DFT results

diamond cubic Si [Fd-3m], interstitial N next to interstitial O, net spin 0 μB at charge +1 and 1 μB at charge 0 | DD-r²SCAN (remark: one charge is never the lowest (negative U)) | mass-weighted displacement ΔQ between the charge states (+1/0): 4.67 amu^½ Å | largest displacement of an atom between the charge states (+1/0): 0.79 Å
β-N4Si3, vacancy–H complex (V(N)–H(i)), on the N site with 3 Si neighbours at a mean 1.74 Å, net spin 0 μB at charge -2 and 1 μB at charge -3 | DD-r²SCAN | mass-weighted displacement ΔQ between the charge states (-2/-3): 1.82 amu^½ Å | largest displacement of an atom between the charge states (-2/-3): 0.17 Å
4H-CSi [P6_3mc], As–Cl complex (As(Si)–Cl(C)), on the hexagonal site of C and the hexagonal site of Si, net spin 0 μB at charge 0 and 1 μB at charge -1 | HISS (remark: depends on the cell's size) | mass-weighted displacement ΔQ between the charge states (0/-1): 1.49 amu^½ Å | largest displacement of an atom between the charge states (0/-1): 0.26 Å